DFT results

* the reaction Si2H6* → SiH3SiH2* + H* on Ru/Si-terminated CsCl-type RuSi(110): r2SCAN+rVV10//rev-vdW-DF2 (remark: the same calculation in rev-vdW-DF2 missed its lab check; an adsorbate has partly split; it probably has a faster way to split) activation barrier from the adsorbed reactant 0.60 eV